Calculated properties

| formula | case | functional | remark | result |
|---|---|---|---|---|
| Ge(100)-(2×1), with one H on each dimer atom | etch step (*Ge)2(*GeH)GeF + F(g) → (*Ge)(*GeH)GeF2 + *Ge• (F• breaking the Ge-Ge back bond), 1.28 nm² cell | RPBE//r²SCAN+rVV10 | not checked against measurements; its electronic state is in doubt | reaction energy (from the separated reactants to the product, at the best site found) -2.99 eV |
| surface reaction CH3OH_ads → CH3_ads + OH_ads at the Al/Ru-terminated (110) surface of RuAl | - | rev-vdW-DF2 | not checked against measurements | reaction energy (each species adsorbed separately) -1.02 eV |
| Si2H6* dissociation into SiH3SiH2* and H* on Si-terminated Mo3Si(110) with 7.4 preadsorbed Br atoms per nm² | lateral cell area: 1.35 nm² | RPBE//rev-vdW-DF2 | not checked against measurements; the layer rearranges into a higher form than its reference, and a lower one may exist; an adsorbed state may be short-lived | reaction energy (each species adsorbed separately) 1.01 eV |
| MoOCl4* → MoOCl3* + Cl* on Mo(110) already carrying 10.7 × 10¹⁴ O adatoms/cm² | lateral cell area: 1.12 nm² | RPBE//rev-vdW-DF2 | this method puts whole depositions too far uphill; the layer rearranges into a higher form than its reference, and a lower one may exist; a pose with a barely broken bond is lower; an adsorbed state may be short-lived; it may split as it lands; a ligand has nearly left the adsorbed molecule; the layer has a lower arrangement that the search missed | reaction energy (each species adsorbed separately) -1.37 eV |
| amorphous SiOCN with 11% H (modelled as Si40O40N18C10H14) | reaction Si-N + H2S → Si-SH + H-N of one molecule with one Si-N bond, at one 1.81 Å bond picked as typical, with the attacked Si bonded to 2 O and 2 N, and the leaving N to 3 Si at angles of 106° and 127° to the bond | r²SCAN on r²SCAN+rVV10 geometries | the same calculation in r2SCAN+rVV10 missed its lab check on reaction energies; the glass is a bond-switching model | reaction energy (from the free gas and the empty glass, negative if favourable) 1.63 eV |
| SiHF(ads) → SiF(ads) + H(ads) on the Pt(111) surface | - | RPBE//rev-vdW-DF2 | not checked against measurements | reaction energy (each species adsorbed separately) -0.77 eV |
| amorphous SiOₓ with x = 1.75 (modelled as Si40O70) | reaction Si-Si + H2 → Si-H + H-Si of one molecule with one Si-Si bond, at one 2.37 Å bond picked for a low transition state and for a low product, with the attacked Si bonded to 3 O and 1 Si, and the leaving Si to 3 O and 1 Si at angles of 107°, 110° and 112° to the bond | PBE0-D3(BJ) on r²SCAN+rVV10 geometries | the same calculation in r2SCAN+rVV10 missed its lab check on reaction energies; the glass is a bond-switching model | reaction energy (from the free gas and the empty glass, negative if favourable) -0.16 eV |
| (2×1) Si(100) with one fluorine atom chemisorbed on each atom of the surface dimers | etch step (*Si)2(*SiF)SiF → the surface without it + SiF2(g) (SiF2 leaving, with its neighbour's F; doped with P; P in place of a subsurface Si, two bonds from the site), 1.18 nm² slab model | r²SCAN+rVV10 | not checked against measurements; a state is metallic, and so sensitive to the k-mesh; for the first to leave a perfect terrace; for very heavy doping, and the dopant's effect is uncertain by about 0.1 eV | reaction energy (to the adsorbed products, before desorption) 3.83 eV |
| fluorinated rutile TiO2(110), with 5.2 terminal F and 5.2 bridging F per nm² | etch step *TiF2 + *O + HF(g) + H2O(g) → *TiF2-F + *O-H + H2O(g) (HF splitting its H-F bond over TiF2 and O, with H2O as the proton's relay), at a site where one Ti atom starts bonded to O at 1.86, O at 1.90, O at 1.90, O at 2.02, F at 1.97, F at 1.97 Å, 1.15 nm² cell | HSE06-D3(BJ)//r²SCAN+rVV10 | not checked against measurements; sensitive to the slab's thickness; the product is barely a minimum; the surface is metastable, as it has a lower form | reaction energy (from the separated reactants to the adsorbed products, before desorption) 0.05 eV |
| bare monoclinic ZrO2(001) | etch step *OH + *OH → *O + H2O(g) (H2O forming from OH and a neighbouring OH; once the site has reacted with 2 HBr), 1.07 nm² cell | RPBE//r²SCAN+rVV10 | not checked against measurements; the initial surface may have a lower form; the surface is metastable, as it has a lower form | reaction energy (to the separated products) 0.50 eV |
| CHCCH* fragmentation step giving CHC* + CH* on an Ir(100) slab | - | optB88-vdW//rev-vdW-DF2 | not checked against measurements | reaction energy (each species adsorbed separately) -0.72 eV |
| reaction Al(C2H5)(Cp)* → Al(Cp)* + C2H5* on Al/Cu-terminated θ-CuAl2(101) | - | r²SCAN+rVV10//rev-vdW-DF2 | this method puts whole depositions too far uphill | reaction energy (each species adsorbed separately) -0.14 eV |
| SiH2I2* → SiHI2* + H* elementary reaction on Si-terminated IrSi ((011) facet, axes b < a < c) with an F precoverage of 5.1 per nm² | lateral cell area: 1.57 nm² | optB88-vdW//rev-vdW-DF2 | not checked against measurements; it may split as it lands | reaction energy (each species adsorbed separately) -1.45 eV |
| Mo(PF3)5* → Mo(PF3)4* + PF3* on Si-terminated Mo5Si3(110) | - | rev-vdW-DF2 | this method puts whole depositions too far uphill | reaction energy (each species adsorbed separately) -1.25 eV |
| surface reaction cyclo[CCCHCHCH]* → CHCHCHCC* over the Hf/N-terminated (100) plane of HfN | - | optB88-vdW//rev-vdW-DF2 | not checked against measurements | reaction energy (each species adsorbed separately) 0.40 eV |
| the reaction Al(iPr-amd)I2* → AlI2* + iPr-amd* on Al/Cu-terminated η2-CuAl(001) (axes b < c < a) | iPr-amd: N,N'-diisopropylacetamidinate | rev-vdW-DF2 | this method puts whole depositions too far uphill | reaction energy (each species adsorbed separately) -0.14 eV |